r²SCAN+D4 predicts that CNCl3 (P212121) has a density of 1.88 g/cm³ and an energy above competing phases of 262 meV/atom.
r²SCAN gives BMn4Y (P6/mmm, #191) a density of 6.05 g/cm³, a cohesive energy of 4.03 eV/atom and a states at Fermi level of 0.826 per eV per atom.
r²SCAN+U gives Cs4F12Fe2KLi (R-3m, #166) a density of 4.25 g/cm³ and an energy above competing phases of -1 meV/atom.
r²SCAN gives AlCu3Zr2 (P6_3/mmc, #194) a density of 7.06 g/cm³, an energy above competing phases of 26 meV/atom, a cohesive energy of 4.74 eV/atom and a states at Fermi level of 0.65 per eV per atom.
r²SCAN+rVV10 gives Be2BiMnNi4 (P4/nmm, #129) a density of 8.54 g/cm³, a cohesive energy of 4.44 eV/atom and a states at Fermi level of 0.28 per eV per atom.
r²SCAN+U gives Br2Cr2I7Rb4 (Pm, #6) a density of 3.71 g/cm³ and an energy above competing phases of 48 meV/atom.
r²SCAN gives RbNaLi3Br5 (P21) a density of 2.90 g/cm³ and a cohesive energy of 3.08 eV/atom.
r²SCAN predicts that NaNi(SO4)F (C2/c) has a density of 3.63 g/cm³, an energy above competing phases of -15 meV/atom and a cohesive energy of 4.45 eV/atom.
r²SCAN+rVV10 gives BaK2P6 (P6/mmm, #191) a density of 2.55 g/cm³, an energy above competing phases of 23 meV/atom and a cohesive energy of 3.48 eV/atom.
r²SCAN gives InMo3Se3 (P63/m) a density of 6.66 g/cm³ and a cohesive energy of 4.36 eV/atom.
r²SCAN+rVV10 predicts that Li2HfI6 (P-31m) has a density of 5.34 g/cm³, an energy above competing phases of 63 meV/atom and a cohesive energy of 3.21 eV/atom.
GGA-PBE predicts that FeK3O3 (C2/m, #12) has a density of 2.85 g/cm³, an energy above competing phases of 10 meV/atom and a cohesive energy of 3.80 eV/atom.
r²SCAN gives HgHo3N (Cmcm, #63) a density of 10.91 g/cm³ and a states at Fermi level of 0.50 per eV per atom.
r²SCAN+rVV10 predicts that Pb(PF6)2 (P-4m2) has a density of 3.93 g/cm³, an energy above competing phases of 30 meV/atom and a cohesive energy of 4.18 eV/atom.
r²SCAN+rVV10 gives Cl6Mg2Pb (P-31m, #162) a density of 3.40 g/cm³, an energy above competing phases of 64 meV/atom and a cohesive energy of 3.53 eV/atom.
r²SCAN+D4 gives Ag5BiS4 (Cmc2_1, #36) a density of 6.99 g/cm³ and an energy above competing phases of 17 meV/atom.